DFT results

1. Ti4NbAl2C3 in R3m, No. 160, B incorporated on the C sublattice (B(C)) (site 1 of 3), substitution level 1/12: PBEsol lattice parameter a 3.070 angstrom, lattice constant c 48.28 angstrom, ⟨d_NN⟩ (dopant site, 6-fold coordination) 2.181 angstrom, relative change in volume per atom 0.616 %
2. GaAlB2N4 in P3m1, No. 156: PBE shear sound speed (polycrystalline) 5.537 km/s, Debye temperature from elastic constants 896.2 K
3. HfZrSeSTe2, sheet: PBEsol ΔE_mix vs. isostructural 2D HfZrSe2Te2 and 2D HfZrS2Te2 2.205 meV per atom
4. CdZn2S2Se in I-4m2, No. 119, (100) facet, film 9.9 angstroms in thickness: LDA (remark: doubtful: it includes the strain energy of another functional's geometry) surface energy γ 0.6 J/m2
5. MoW2S6, two-dimensional structure: rSCAN EA 4.3 eV
6. cubic strontium fluoride in Fm-3m, No. 225, (110) facet, film 10.2 angstroms in thickness: HSE06@PBE computed E_g (direct) 7.471 eV
7. ordered SnS0.5Se0.5 in Pmc21, No. 26, two-dimensional structure, 3-layer: r2SCAN (remark: doubtful) E_vac − E_VBM 4.6 eV
8. K3RbSeS4 in R3m, No. 160: MACE-MPA-0 (machine-learned potential) modulus of rigidity (Hill average) 6.57 GPa, aggregate Young's modulus Y (VRH) 17.14 GPa, maximum zone-centre phonon frequency ω_max of the modelled cell 293.0 cm⁻¹, mixing enthalpy with respect to P-43m Rb4SeS4 and P-43m K4SeS4 2.424 meV per atom, Poisson's ratio from the Hill-averaged bulk and shear moduli 0.304, polycrystalline P-wave velocity 3.191 km/s
9. Cu3Au-type TaIr3, (111) facet, film 6.8 angstroms in thickness: PBE electronic DOS in a window of about ±0.2 eV centered on the Fermi energy 0.869 states/eV per atom
10. Ag in Fm-3m, (001) surface, 4.1 Å film: EAM (force field) surface energy γ 0.7 J/m2 [observed: Ag (Fm-3m): mean surface energy 1.14 J/m²]
11. BST50 in R3m, No. 160: PBE lattice parameter a 5.664 angstrom, lattice constant c 13.96 angstrom
12. HfWO4 in Pc, Cl substituting for O (site 4 of 4), 1 in 16: r2SCAN electronic DOS in a window of about ±0.4 eV centered on the Fermi energy 0.311 states/eV per atom
13. FePTe3 in C2/m, No. 12: rVV10 average interlayer spacing 6.305 angstrom
14. LiBC5 in Amm2, No. 38: PBEsol (remark: doubtful: it includes the strain energy of another functional's geometry) enthalpy of formation -0.2 eV/atom
15. O'3-sodium nickel oxide, neutral H interstitial defect (H(i)), 36 atoms/cell: PBEsol electronic DOS in a window of about ±0.4 eV centered on the Fermi energy 0.358 states/eV per atom, spin polarization P close to the Fermi level 56.98 %, M_tot per cell 8 μB, max. atomic spin moment m_s 0.758 μB
16. zinc-blende SiGe in F-43m, (110) surface, 11.9 Å film, hydrogen-capped: PBE γ (relative to bulk and molecular H2) 0.230 J/m2